Calculated properties

compound, space group, system, theory, largest shift of a host atom [Å]
TiNi2Al5, "I4/mmm, tetragonal", "neutral helium interstitial (He_i), calculated in a cell of 32 atoms", r2SCAN, 0.211
MnRh2TeO8, "P2/m, monoclinic", "neutral helium interstitial (He_i), calculated in a cell of 24 atoms", r2SCAN, 0.202
SrPt2O6, "P-31m, trigonal", "neutral platinum self-interstitial (Pt_i), calculated in a cell of 27 atoms", r2SCAN, 0.346
NaInGe2O6, C2/c, "neutral F interstitial, 40-atom cell", HSE06, 0.938
Sc6ZrSe8, I4/mmm, "neutral Zr interstitial, 30-atom cell", r2SCAN, 3.693
Ba2AgCu, "P-1, triclinic", "neutral silver vacancy (V_Ag), calculated in a cell of 32 atoms", r2SCAN, 0.284
Ra2ScPtO6, Fm-3m, "neutral O interstitial, 40-atom cell", r2SCAN, 0.352
Ba3In2O4S2, "I4/mmm, tetragonal", "neutral sulfur vacancy (V_S), calculated in a cell of 33 atoms", r2SCAN, 0.341